- hydroxylated wurtzite ZnO(0001) with a bridging OH density of 5.6 × 10¹⁴ cm⁻², surface Zn atom (bonded to 3 O, and to Cl of the adsorbate; 1.3 Å below the adsorbate-free surface's top heavy atom) beside the adsorbed product of the step O-H* + GaCl3 → O-GaCl2* + HCl, adsorbed at an areal density of 0.92/nm²: PBEsol ΔSCF on r2SCAN+rVV10 geometries (remark: its lab check passed, but had no case like this; the slab has an unscreened polarization field; the slab's own field lowers the top's lines by roughly 0.2 eV against the substrate's; the product may have lower forms) Zn 2p3/2 CLS relative to the substrate component 0.54 eV